Within HSE06 on r2SCAN+rVV10 geometries, Ba-site-substituted BaZrO3 in the perovskite structure (4 Ca per 8 f.u.) (a single unstressed quasi-random cell) (remark: not checked against measurements; the perovskite cell's tilts and polarity may come from its cation order) is found to have an energy relative to 0.5 perovskite BaZrO3 + 0.5 perovskite CaZrO3 of 184.6 meV per formula unit.